Computed values

bare (110)-oriented GaAs substrate, etch step *AsH2 + *AsH → *As + AsH3(g) (AsH3 forming from AsH2 and a neighbouring AsH; once the site has reacted with 3 HCl), cell area 1.35 nm² | r2SCAN+rVV10 (remark: the initial surface may have a lower form; the product's form varies between like surfaces) | ΔZPE (separated products minus reactants) -0.06 eV
amorphous indium-gallium oxide (1:2 In:Ga), O atom (neighbours Ga at 1.83 Å (which has 4 O), Ga at 1.85 Å (4 O), In at 2.53 Å (6 O); 2.79 Å from the defect) at an O vacancy (charge +2; the missing O was bonded to 1 In and 3 Ga; nearest metals Ga at 1.8 Å, Ga at 2.3 Å, In at 2.8 Å, Ga at 3.2 Å and Ga at 3.5 Å), broadening = 1 eV, energy calibrated to expt. ZnO peak | LAK with a full core hole on r2SCAN geometries (remark: such values missed their lab check; a learned potential made the glass) | O K-edge absorption onset at a cross section of 0.25 Mb 531.90 eV | O K-edge XAS centroid (528–548 eV) 538.32 eV | position of the 1st of 2 absorption peaks at the O K edge 533.7 eV | O K-edge XAS peak position (peak 2 of 2) 535.6 eV
titanium(III) nitride (space group #225), vacancy-mediated Ir diffusion, substitutional on the N site, paired with V_N | r2SCAN (remark: not checked against measurements) | solute–vacancy binding enthalpy at 0 K (positive when the pair is bound) 0.08 eV
wurtzite ZnO (space group P63mc), Pt on Zn's site, net spin 1 μB at charge +1 and 0 μB at charge 0 | DD-r2SCAN + one-dimensional multiphonon theory with HSE06 coupling (remark: the spin is unsure; from an extrapolated curve; such values missed their lab check badly, and real capture can be far faster) | hole-capture cross section of the 0 charge state at 300 K, direct multiphonon process 1.9e-20 cm²
Ni(111) (one adatom), reaction Ni* + HCOOH(g) → Ni(HCOO)* + 0.5 H2(g) at the added Ni atom (originally bonded to 3 Ni), 1.30 nm² supercell | RPBE//r2SCAN+rVV10 (remark: not checked against measurements) | energy change on ligand uptake -0.67 eV
OH-terminated amorphous SiO2 (4.1 OH nm⁻²), band of the antisymmetric Si-C stretch of CH3 bonded to Si (mixed with the rock of CH3 bonded to Si; skeletal bend at Si bonded to two C, N and O; one mode per cell) at the reacting site after the step O-H* + SiMe3(NEt2) → O-SiMe2(NEt2)* + CH4, 1.5 nm² surface cell | r2SCAN+rVV10 (remark: such values missed their lab check in r2SCAN+rVV10; one small patch, and a learned potential made the glass; the product may have lower forms) | harmonic vibrational frequency 799 cm⁻¹ | harmonic wavenumber ν̃ of the deuterated analogue (D instead of H) 719 cm⁻¹
a shorted capacitor of polar (Pca21) Hf0.5Zr0.5O2 (111) between Ru(0001) electrodes, 6 cation planes thick, ordered alloy, hcp Ru strained to fit the film, abrupt single-domain model, polarization counted from cubic fluorite, with Zr in place of all the outermost cations at its top interface, at the bottom electrode | LDA on r2SCAN+rVV10 geometries (remark: the same calculation in r2SCAN+rVV10 missed its lab check; includes any change in the interface's bonding) | electron barrier with polarization pointing away from the electrode minus that with it pointing toward the electrode -0.17 eV
GaN, layered hexagonal, buckling suppressed by constraint, cation-site dopants Sr (8.33%) and Hf (8.33%), zero stress, one Ga40Sr4Hf4N48 special quasirandom structure (SQS) | LDA (remark: not checked against measurements) | relative energy with respect to the wurtzite phase 368.2 meV per formula unit
monoclinic zirconium(IV) oxide, Au substituting for Zr (Au_Zr), total spin moment of 1 μB in the -2 charge state and 0 μB in the -3 charge state, with a metastable structure in the -3 charge state | DD-r2SCAN (remark: the host also self-traps holes; such values missed their lab check) | vertical photoluminescence energy for hole capture at charge -3 2.55 eV | vertical photoionization energy for hole emission from charge state -2 5.43 eV
gallium aluminum antimonide GaAlSb2 (space group #115), Sc substituting for Al (Sc_Al), ordered phase of the alloy | HSE06 | shortest Sc–Sb separation, defect charge 0 2.81 Å | off-centre displacement of the Sc atom at charge 0 0.03 Å
hydroxylated rutile SnO2(110) with 4.7 terminal OH and 4.7 μ-OH per nm², reaction O-H* + WF6 → O-WF5* + HF (first ligand exchange), 1.29 nm² supercell | r2SCAN+rVV10 (remark: not checked against measurements; sensitive to the slab's thickness) | overall reaction energy, from separated reactants to separated products -0.07 eV | reaction energy ΔE, separated reactants → separated products, at the most favorable site found -0.43 eV | reaction energy from separated reactants to adsorbed products, before desorption -0.74 eV | ΔE_des of the gaseous product 0.67 eV
Ga2O3 with an amorphous structure, O atom (bonded to 3 Ga; 2.46 Å from the defect) at interstitial H (charge -1; as H on metal; nearest metals Ga at 1.6 Å, Ga at 1.8 Å, Ga at 3.3 Å, Ga at 3.3 Å and Ga at 3.4 Å) | r2SCAN (remark: such values missed their lab check; a learned potential made the glass; usually not the lowest form at this charge) | ¹⁷O quadrupolar coupling constant C_Q 5.66 MHz | quadrupole asymmetry parameter η 0.53
Co occupying Al sites at a symmetric tilt boundary in CsCl-type RuAl (Σ = 5, boundary plane (210), tilt axis [001]), 2.51 at/nm² of solute | r2SCAN + Landauer transport (remark: this method missed its lab check on pure metals' clean boundaries; the functionals differ widely on the added resistance; what a magnetic solute adds depends strongly on the functional; the functionals differ on the solute's moment; may not be converged) | spin-resolved specific resistance (spin up) 4.06 fΩ m² | spin-down channel area-specific resistance 4.14 fΩ m²
wurtzite BeO (space group P63mc), B on O's site, charge -3 | PBEsol | separation between the boron atom and each of its 2 nearest beryllium atoms 1.69 Å | force constant k of the B–Be stretch (2 nearest Be atoms) 13.9 eV/Å² | interatomic distance r(B–Be) to the 3rd through 4th closest Be atoms 1.75 Å | B–Be stretching force constant for the 3rd to 4th nearest Be atoms 10.6 eV/Å² | B–Be distance (5th nearest Be atom) 1.78 Å | B–Be stretching force constant for the 5th nearest Be atom 7.5 eV/Å²
HfO2 (polar orthorhombic Pca2₁) doped with Gd on 6.25% of the cation sublattice and charge-balanced by vacancies on 1.56% of O sites, (001) film, +1% biaxial strain, one Hf30Gd2O63 SQS, lowest-barrier unconstrained switching path found, 32 f.u. | PBEsol (remark: not checked against measurements; the path passes a structure below both polar states) | ferroelectric switching barrier 19.8 meV per formula unit
gaseous CH2FCH2, name: 2-fluoroethyl radical | G0W0@ωB97X-D3(BJ)//ωB97X-D3(BJ) (remark: not checked against measurements) | ionisation energy of occupied level 13, counted from the highest, degenerate levels grouped 25.1 eV | ionisation energy of occupied level 14, counted from the highest, degenerate levels grouped 37.3 eV